{"formula": "HCl adsorbed on Mo(321) precovered with 9.0 Cl per nm²", "case": "1.11 nm² cell", "xc": "RPBE//rev-vdW-DF2", "remark": "the same calculation in rev-vdW-DF2 missed its lab check on clean surfaces; an adsorbed state may be short-lived; it binds differently on the clean surface", "shift in adsorption energy vs. the clean surface (positive if weaker) [eV]": 0.03}
{"formula": "NiCp adsorbed on Al/Ni-terminated NiAl(110) precovered with 1.8 Ni(Cp) per nm²", "case": "1.64 nm² surface supercell", "xc": "RPBE//rev-vdW-DF2", "remark": "the same calculation in rev-vdW-DF2 missed its lab check on clean surfaces; the clean surface's cell may differ in width", "shift in adsorption energy vs. the clean surface (positive if weaker) [eV]": 0.30}
{"formula": "CH2 on CH-precovered Ir(111) (7.8 CH/nm²)", "case": "1.03 nm² surface supercell", "xc": "optB88-vdW//rev-vdW-DF2", "remark": "the same calculation in rev-vdW-DF2 missed its lab check on clean surfaces; an adsorbed state may be short-lived", "shift in adsorption energy vs. the clean surface (positive if weaker) [eV]": 0.29}
{"formula": "RuCp2 adsorbed on Ru(0001) precovered with 1.3 (Cp) per nm²", "case": "1.59 nm² surface supercell", "xc": "RPBE//rev-vdW-DF2", "remark": "the same calculation in rev-vdW-DF2 missed its lab check on clean surfaces; it binds differently on the clean surface", "shift in adsorption energy vs. the clean surface (positive if weaker) [eV]": -0.19}
{"formula": "Al(C2H5)3* on Al-terminated θ-CuAl2(001) precovered by C2H5* at 4.1 nm⁻²", "case": "1.46 nm² surface supercell", "xc": "rev-vdW-DF2", "remark": "this method missed its lab check on clean surfaces; the surface itself rearranges; it binds differently on the clean surface", "shift in adsorption energy vs. the clean surface (positive if weaker) [eV]": 0.59}
{"formula": "Si2H6 adsorbed on Si-terminated NiSi2(111) precovered with 3.3 acac per nm²", "case": "1.54 nm² cell, acac: acetylacetonate", "xc": "optB88-vdW//rev-vdW-DF2", "remark": "the same calculation in rev-vdW-DF2 missed its lab check on clean surfaces; the clean surface's cell may differ in width", "shift in adsorption energy vs. the clean surface (positive if weaker) [eV]": -0.01}
{"formula": "Rh(CH2CHCH)(CO)2(ads) on O-precovered Rh(111) with an O areal density of 9.9 × 10^14 cm⁻²", "case": "1.01 nm² surface supercell", "xc": "RPBE//rev-vdW-DF2", "remark": "the same calculation in rev-vdW-DF2 missed its lab check on clean surfaces; the layer rearranges into a higher form than its reference, and a lower one may exist; the search may have missed a lower arrangement of the layer; it binds differently on the clean surface", "shift in adsorption energy vs. the clean surface (positive if weaker) [eV]": 2.66}
{"formula": "Ni(dmap)2 adsorbed on Ni-terminated δ-Ni2Si(100) (axes b < a < c) precovered with 5.1 I per nm²", "case": "1.57 nm² cell, dmap: 1-dimethylamino-2-propoxide", "xc": "optB88-vdW//rev-vdW-DF2", "remark": "the same calculation in rev-vdW-DF2 missed its lab check on clean surfaces; it binds differently on the clean surface", "shift in adsorption energy vs. the clean surface (positive if weaker) [eV]": 1.38}